Simulation summary

Compound & Symmetry & System & Theory & Interatomic distance of the most elongated Mo-Al neighbor pair at 12.5% strain in tension [Å] & Interatomic distance of the most elongated Mo-Al neighbor pair at 15% strain in tension [Å] & Interatomic distance of the most elongated Mo-Al neighbor pair at 17.5% strain in tension [Å] & Interatomic distance of the most elongated Mo-Al neighbor pair at 20% strain in tension [Å] & Interatomic distance of the most elongated Mo-Al neighbor pair at 22.5% strain in tension [Å] & Interatomic distance of the most elongated Mo-Al neighbor pair at 25% strain in tension [Å] \\
\hline
cubic Mo3Al & Pm-3n & structure type Cr3Si, tensile axis ∥ [111], other σij = 0 & r²SCAN & 2.930 & 2.966 & 3.003 & 3.039 & 3.076 & 3.112 \\